1. unsupported (0001) nanosheet of 2 cation layers taken from the wurtzite polymorph of AlN (P6_3mc), 2×2 lateral supercell (A = 33 Å²), F⁻ anions added on the positive polar face and H⁺ cations on the negative one, 3 per face: r2SCAN+rVV10 (remark: not checked against measurements) mean bond length of F bound to 1 cation (at the polarization's positive face) 1.66 Å, mean Bader charge of F bound to 1 cation (at the polarization's positive face) -0.85 e, average M–F_2c bond length on the positive polar face 1.91 Å, ⟨q_Bader⟩ of F_2c at the positive polar surface -0.89 e, average M–N_4c bond length on the positive polar face 1.90 Å, ⟨q_Bader⟩ of N_4c at the positive polar surface -2.39 e
2. freestanding (101)-oriented HfO2 thin film 8 cation layers thick, cut from the ferroelectric orthorhombic Pca2_1 phase, 1 by 2 cell, polar axis c, positive face gains 1 F⁻ and negative face has as many O swapped out for F per 73 Å² cell: r2SCAN+rVV10 (remark: not checked against measurements) mean bond length of F bound to 1 cation (at the polarization's negative face) 1.91 Å, mean Bader charge of F bound to 1 cation (at the polarization's negative face) -0.70 e, average metal–oxygen bond distance for O bonded to 2 cations at the negatively poled surface 2.00 Å, average net Bader charge of O with 2 cation neighbors at the P− surface -1.25 e, average metal–oxygen bond distance for O bonded to 3 cations at the negatively poled surface 2.11 Å, average net Bader charge of O with 3 cation neighbors at the P− surface -1.31 e
3. freestanding (101)-oriented ZrO2 thin film 8 cation layers thick, cut from the ferroelectric orthorhombic Pca2_1 phase, polar c axis, 3 O replaced with F (2 F per O) on each face of a 37 Å² surface cell: r2SCAN+rVV10 (remark: not checked against measurements; it may have no barrier to the lower form; only metastable) mean bond length of F bound to 1 cation (at the polarization's negative face) 1.88 Å, mean Bader charge of F bound to 1 cation (at the polarization's negative face) -0.66 e, average metal–fluorine bond distance for F bonded to 2 cations at the negatively poled surface 2.15 Å, average net Bader charge of F with 2 cation neighbors at the P− surface -0.77 e, average metal–fluorine bond distance for F bonded to 3 cations at the negatively poled surface 2.32 Å, average net Bader charge of F with 3 cation neighbors at the P− surface -0.78 e
4. free-standing (110) slab of monoclinic (P21/c) Hf0.5Zr0.5O2 with 8 cation layers, 38 Å² in-plane cell with alternate Hf and Zr layers, 3 O replaced by 3 × 2 F at each of the two surfaces: r2SCAN+rVV10 (remark: not checked against measurements) mean bond length of F bound to 1 cation (at the face with the lower vacuum level) 1.88 Å, mean Bader charge of F bound to 1 cation (at the face with the lower vacuum level) -0.65 e, average bond length of 2-fold coordinated F at the surface with the lower vacuum level 2.17 Å, mean net Bader charge of F with 2 nearest-neighbor cations at the face with the lower E_vac -0.76 e, average bond length of 3-fold coordinated O at the surface with the lower vacuum level 2.08 Å, mean net Bader charge of O with 3 nearest-neighbor cations at the face with the lower E_vac -1.27 e